Zn2CdSTe2 (P3m1) by HSE06 => theoretical widest gap near the Fermi level 1.620 eV, theoretical gap between filled and empty levels 1.620 eV
Ag2PdY3 (P4/mmm), Au_Pd, on 1 of 4 sublattice sites by PBEsol => substitution energy -0.06 eV
AgPd4 (Immm), (001) facet, d_slab = 6.9 Å by HSE06 => density of states within about 0.2 eV of the Fermi level 0.810 states/eV per atom
AuNb2Ta3 (P4/mmm), (101) facet, d_slab = 12.6 Å by r²SCAN+SOC => theoretical band gap 0.00 eV
Nb5GaSn2 (C2/c), (010) surface, 10.6 Å film by rev-vdW-DF2 => work function 4.51 eV
TiScSi (P4/nmm), vanadium replacing Ti, on 1 of 8 sublattice sites by HSE06 => density of states within about 0.4 eV of the Fermi level 0.483 states/eV per atom
CdPb2Te3 (Immm), (001) facet, d_slab = 19.9 Å by HISS => theoretical band gap 0.72 eV
chalcopyrite magnesium silicon phosphide, Zr_Mg, on 1 of 10 sublattice sites by PBEsol => substitution energy 1.37 eV